Simulation summary

bare TiN(100) versus amorphous SiO2 with 4.1 OH per nm², initial uptake of bis(cyclopentadienyl)ruthenium after the inhibitor aniline (100 Pa; a layer with a one-molecule gap in each cell wherever it stays), under 10 Pa of precursor; transition-state theory on optB88-vdW//r²SCAN+rVV10 (no better than guessing on published processes) (remark: r2SCAN+rVV10 missed its lab check on sticking probabilities; first steps on ideal surfaces, not a film's selectivity; one patch of a glass that a learned potential made; the slab has a lower form; this approach missed its lab check on selectivity; uptake on TiN(100) is rough); decimal log of the ratio of uptake rates on TiN(100) and on SiO2 at 150 °C 14.4; decimal log of the ratio of uptake rates on TiN(100) and on SiO2 at 350 °C 8.2